{"compound": "MnFe6Ga6", "space_group": "Immm", "method": "DFT-PBE", "formation energy [eV/atom]": -0.2}
{"compound": "CoFePt3Ni3", "space_group": "P-4m2", "method": "DFT-PBE", "magnetic moment [μB/atom]": 1.0}
{"compound": "Ta7NbC2N2", "space_group": "Pm", "system": "-3.6% biaxial strain in the (010) plane, other dimensions held", "method": "DFT-r2SCAN", "density of states within about 0.4 eV of the Fermi level [states/eV per atom]": 0.337, "energy relative to the unstrained cell [meV/atom]": 80.56, "mean in-plane stress, positive in tension [GPa]": -28.65}
{"compound": "Pb2SiGe3", "space_group": "P3m1", "method": "DFT-PBE", "density of states within about 0.2 eV of the Fermi level [states/eV per atom]": 0.156}
{"compound": "cubic perovskite SrHfO3", "system": "at 3 GPa", "observed": "SrHfO3 (cubic perovskite, Pm-3m) at ambient pressure: band gap 6.1 eV", "method": "WC", "calculated band gap [eV]": 3.7}
{"compound": "In6AlBN2P6", "space_group": "Imm2", "system": "+2.25% uniaxial strain along [010]", "method": "DFT-PBE", "lattice constant a [Å]": 7.725, "lattice constant b [Å]": 7.985, "lattice constant c [Å]": 10.92, "density [g/cm³]": 4.636, "mean distance to the nearest neighbour [Å]": 2.187, "shortest distance from N to its first shell of neighbours [Å]": 2.208}
{"compound": "V2O3", "space_group": "R-3m", "observed": "V2O3 (R-3c): density 4.87 g/cm³ (293 K)", "method": "DFT-PBEsol", "lattice constant a [Å]": 6.019, "lattice constant c [Å]": 8.663, "density [g/cm³]": 2.747, "mean distance to the nearest neighbour [Å]": 1.761}
{"compound": "MgZnSiGeO6", "space_group": "R3", "system": "+1.5% biaxial strain in the (0001) plane", "method": "DFT-PBEsol", "calculated smallest direct gap [eV]": 3.180}
{"compound": "WS2", "system": "freestanding sheet, +1.6% biaxial strain in its plane", "method": "WC", "lowest optical phonon at the zone centre (negative if imaginary) [cm⁻¹]": 288.9}
{"compound": "wurtzite MgTe", "space_group": "P63mc", "system": "+2.4% biaxial strain in the (11-20) plane, other dimensions held", "observed": "unstrained MgTe (β, wurtzite, P63mc): static permittivity 6.1", "method": "DFT-PBE", "static dielectric constant": 8}
{"compound": "Sc2InN3", "space_group": "Immm", "system": "-3% uniaxial strain along [010]", "method": "DFT-PBEsol", "electron effective mass [m_e]": 0.41}
{"compound": "SbNbS4", "space_group": "P-6m2", "method": "DFT (LDA)", "volume [Å³/atom]": 19}
{"compound": "InAlAsSb", "space_group": "R3m", "method": "vdW-DF-C09", "volume [Å³/atom]": 29}
{"compound": "CSi3", "space_group": "R3m", "system": "+1.2% biaxial strain in the (0001) plane", "method": "DFT-PBE", "volume [Å³/atom]": 15}
{"compound": "SnHfSi2O8", "space_group": "Imm2", "system": "+1.6% biaxial strain in the (001) plane", "method": "DFT-r2SCAN", "hole mass (harmonic mean over directions) [m_e]": 1.712, "energy relative to the unstrained cell [meV/atom]": 5.403, "mean in-plane stress, positive in tension [GPa]": 5.608}
{"compound": "AgAl3", "space_group": "P4/mmm", "system": "on the lattice of CuAl3", "method": "DFT-PBE", "lowest optical phonon at the zone centre (negative if imaginary) [cm⁻¹]": 98.80}